First-principles data

hybrid DFT (HSE06) run on Ti3Cu2Al4 (C2/m, #12), (001) slab, 20.3 Å film finished: density of states within about 0.2 eV of the Fermi level = 0.391 states/eV per atom